At the LDA on r2SCAN+rVV10 geometries level, a substrate-free ZrO2 film 5 cation layers thick, cut parallel to the (111) plane of the monoclinic P21/c crystal (each surface carrying 1 added HCl per 49 Å²) (remark: not checked against measurements) shows a surface energy (mean of both faces, relative to the crystal and free HCl at 0 K) of 0.83 J/m², an energy relative to the bulk monoclinic (P21/c) phase and free HCl at 0 K of 255.7 meV per cation and an energy change from the bare film (per HCl taken up, negative if favorable) of -2.128 eV.
At the LDA on r2SCAN+rVV10 geometries level, a free-standing (100) film of 8 cation layers cut from non-polar orthorhombic (Pbcn) Hf0.5Zr0.5O2 (indexed on a 4.9 × 5.7 × 5.2 Å cell, Hf and Zr in alternate planes, bare) (remark: not checked against measurements) shows a surface energy (mean of both faces) of 2.06 J/m², an energy relative to the bulk monoclinic (P21/c) phase of 670.8 meV per cation, an energy of the crystal that it was cut from relative to the bulk monoclinic (P21/c) phase of 194.4 meV per cation and a magnitude of the difference between its faces' vacuum levels of 0.00 eV.
At the optB88-vdW//rev-vdW-DF2 level, the Rh2Si (111) surface (Pnma) (outer planes as cut: Rh/Si/Si/Rh at depths of 0.0/0.6/0.8/0.9 Å, axes: 5.5 × 3.9 × 7.4 Å) (remark: not checked against measurements) shows a surface energy (at mid-range chemical potentials) of 2.04 J/m².
At the r2SCAN+rVV10 level, an unsupported 5-cation-layer HfO2 (111) slab cleaved from the centrosymmetric orthorhombic Pbcn phase (both surfaces with 2 × (2 F in place of one O) per 48 Å² cell each, indexed to a 4.9 Å × 5.7 Å × 5.2 Å cell) (remark: not checked against measurements) shows a surface energy (mean of both faces, relative to the crystal and free HF and H2O at 0 K) of -0.06 J/m², an energy relative to the bulk monoclinic (P21/c) phase and free HF and H2O at 0 K of 101.6 meV per cation, an energy of the crystal that it was cut from relative to the bulk monoclinic (P21/c) phase of 120.4 meV per cation, an energy change from the bare film (per O replaced by 2 F, taking up HF and giving off H2O, negative if favorable) of -2.657 eV, a magnitude of the difference between its faces' vacuum levels of 0.00 eV and a change in ionisation energy from the bare film (from the bulk band edge, mean of both faces) of 1.32 eV.
At the r2SCAN on r2SCAN+rVV10 geometries level, an isolated TiO2(100) slab of 5 cation planes built from the α-PbO2-like Pbcn phase (clean slab, indexed to a 4.5 × 5.5 × 4.9 Å bulk cell) (remark: not checked against measurements) shows a surface energy (mean of both faces) of 1.48 J/m² and a magnitude of the difference between its faces' vacuum levels of 0.00 eV.
At the HSE06 on r2SCAN+rVV10 geometries level, a free-standing (11-20) film of 2 cation layers cut from α (corundum, R-3c) Al2O3 (indexed on a 4.8 × 4.8 × 13.0 Å cell, bare) (remark: not checked against measurements; it may have no barrier to the lower form; only metastable) shows a surface energy (mean of both faces) of 2.02 J/m², an energy relative to the bulk α (corundum, R-3c) phase of 1118.0 meV per cation and a magnitude of the difference between its faces' vacuum levels of 0.00 eV.
At the rev-vdW-DF2 level, the (111) surface of TiSi (Pnma) (outer planes as cut: Ti/Ti/Si/Ti at depths of 0.0/0.3/0.5/0.7 Å, axes: 6.5 × 3.6 × 5.0 Å) (remark: not checked against measurements) shows a surface energy (at mid-range chemical potentials) of 2.86 J/m², a surface energy (Si-poor limit) of 2.78 J/m² and a surface energy (Si-rich limit) of 2.94 J/m².
According to optB88-vdW//rev-vdW-DF2, a (110) slab of CoSi (cobalt monosilicide) (P2_13) (outer planes as cut: Si/CoSi/Co/Co at depths of 0.0/0.6/1.2/1.5 Å) (remark: not checked against measurements) has a surface energy of 1.95 J/m².
According to r2SCAN+rVV10, a β-Ga2O3 film (C2/m phase, (100) orientation, free-standing, 6 cation layers) (hkl for a 12.2 × 3.0 × 5.8 Å cell, ε_biax = +2%, bare) (remark: not checked against measurements) has a surface energy (mean of both faces, relative to the equally strained crystal) of 0.97 J/m², an energy relative to the bulk β (C2/m) phase without strain of 202.3 meV per cation, an energy of the equally strained crystal that it was cut from relative to the bulk β (C2/m) phase without strain of 17.1 meV per cation and a magnitude of the difference between its faces' vacuum levels of 0.00 eV.
At the r2SCAN on r2SCAN+rVV10 geometries level, a free-standing (0001) film of 6 cation layers cut from layered hexagonal (P63/mmc) ZnO (clean slab, indexed to a 3.4 × 3.4 × 4.4 Å bulk cell) (remark: not checked against measurements) shows a surface energy (mean of both faces) of 0.54 J/m², an energy relative to the bulk wurtzite (P63mc) phase of 231.9 meV per cation, an energy of the crystal that it was cut from relative to the bulk wurtzite (P63mc) phase of 118.4 meV per cation and a magnitude of the difference between its faces' vacuum levels of 0.02 eV.
At the optB88-vdW//rev-vdW-DF2 level, a (103) slab of Al3Ti (titanium trialuminide) (I4/mmm) (outer planes as cut: Al/Al/Al/Ti at depths of 0.0/0.6/1.1/1.7 Å, axes: 3.8 × 3.8 × 8.6 Å) (remark: not checked against measurements) shows a surface energy (at mid-range chemical potentials) of 1.51 J/m².
According to DFT (PBEsol), the (332) surface of Al3Sc (L12 structure, unreconstructed, vicinal to (111), lowest-energy edge termination in PBEsol at midway chemical potentials, whose least coordinated atom is Al with 7 neighbours, with 0.33 fewer Sc atoms per period than the crystal and its terraces would have) (remark: not checked against measurements) has a surface energy (chemical potentials midway between the pure elements' limits) of 1.53 J/m².
At the RPBE//rev-vdW-DF2 level, a (112) slab of WSi2 (tungsten silicide) (I4/mmm) (outer planes as cut: W/Si/Si/W at depths of 0.0/0.7/1.3/2.0 Å, axes: 3.2 × 3.2 × 7.9 Å) (remark: not checked against measurements) shows a surface energy (at mid-range chemical potentials) of 3.08 J/m².